SnGe3S4 (space group No. 47)
functional: HSE06 hybrid DFT
remark: doubtful: it includes the strain energy of another functional's geometry
formation energy: -0.1 eV per atom

Sn2NbSSe5 (space group No. 156), at p = 6 GPa
functional: r2SCAN+D3(BJ)
lattice constant a: 3.614 Å
lattice constant c: 17.10 Å
density: 6.499 g/cm³
mean distance to the nearest neighbour: 2.608 Å
shortest distance from Nb to its first shell of neighbours: 2.605 Å
longest distance from Nb to its first shell of neighbours: 2.607 Å

Zn2Ag9 (space group No. 12)
functional: r2SCAN meta-GGA
volume: 17 Å³ per atom

B4BiAsSb2 (space group No. 38), (001) in-plane biaxial strain of +1.6%, no out-of-plane cell relaxation
functional: DFT (PBEsol)
onset of strong absorption (10 per μm): 2.375 eV
reflectance at 589 nm: 39.04 %
refractive index at 589 nm: 4.327
extinction coefficient at 589 nm: 0.135
refractive index at 193 nm: 1.331
extinction coefficient at 193 nm: 3.142

BaKP (space group No. 216)
functional: DFT-LDA
elastic constant C44: 9.11 GPa
Poisson's ratio (Hill average): 0.329
longitudinal speed of sound in a polycrystal: 3.836 km/s
transverse speed of sound in a polycrystal: 1.938 km/s
elastic Debye temperature: 199.3 K

CsClF (space group No. 139)
functional: PBEsol+D3
bulk modulus: 21 GPa

MnCa2N3 (space group No. 2)
functional: DFT (PBEsol)
largest spin moment on one atom: 0.645 μB

Ba2SiSe2S2 (space group No. 11)
functional: TASK
calculated smallest direct gap: 3.969 eV

Fe5GaCd2 (space group P4/mmm)
functional: DFT (PBEsol)
density: 8.817 g/cm³
mean distance to the nearest neighbour: 2.529 Å
lattice constant a: 6.176 Å
lattice constant c: 5.667 Å
mean distance from the Cd site to its 8 nearest neighbours: 2.654 Å

BaSr5O6 (space group C2/m)
functional: MS2
calculated smallest direct gap: 3.210 eV

Ag2CdGeTe3Se (space group Cm)
functional: HISS
calculated band gap: 0.9 eV

SnCaAg2O4 (space group No. 10)
functional: SevenNet-l3i5 (machine-learned potential)
formation energy: -1.3 eV per atom

NiPt3O8 (space group P-3m1), +0.75% biaxial strain in the (0001) plane
functional: rev-vdW-DF2
mean electron effective mass: 1.86 electron masses

Pd5Fe3 (space group No. 123), [100] axis strained uniaxially by -2.4%
functional: MS0
density of states within about 0.2 eV of the Fermi level: 0.579 states/eV per atom
spin polarisation near the Fermi level: -44.63 %
largest spin moment on one atom: 3.200 μB

VTi3S6Se2 (space group No. 156)
functional: HSEsol
largest spin moment on one atom: 1.185 μB

Ga2Cu2YBa (space group No. 164), [1-100] axis strained uniaxially by +2.4%
functional: PET-OMat-S (machine-learned potential)
volume: 23 Å³ per atom

Cu7Pt5 (space group No. 8)
functional: r2SCAN meta-GGA
density of states within about 0.4 eV of the Fermi level: 0.584 states/eV per atom

C9H5N (space group No. 2), -1.5% (010) biaxial strain
functional: rVV10
remark: doubtful
hole mass (harmonic mean over directions): 2.956 m_e

Fe3Pd (space group Immm)
functional: DFT (PBEsol)
remark: without LO-TO splitting
highest zone-center phonon frequency: 278 cm⁻¹

Mo5Ti2 (space group No. 139)
functional: DFT (PBEsol)
lowest optical phonon at the zone centre (negative if imaginary): 73.67 cm⁻¹

V6C3O (space group No. 146)
functional: MS0
calculated band gap: 0.0 eV

Ni5In (space group Cmmm), spins alternating (100) planes
functional: WC
density of states within about 0.4 eV of the Fermi level: 1.657 states/eV per atom
largest spin moment on one atom: 0.002 μB

Sn4SrSe4S (space group No. 71)
functional: r2SCAN meta-GGA
remark: doubtful: the gap is so narrow that the bands may be inverted
mean electron effective mass: 0.14 electron masses

BiYLa2O4Te2 (space group No. 38), [010] axis strained uniaxially by -1%
functional: r2SCAN meta-GGA
hole mass (harmonic mean over directions): 0.632 m_e
energy relative to the unstrained cell: 0.946 meV/atom
uniaxial stress, positive in tension: -1.352 GPa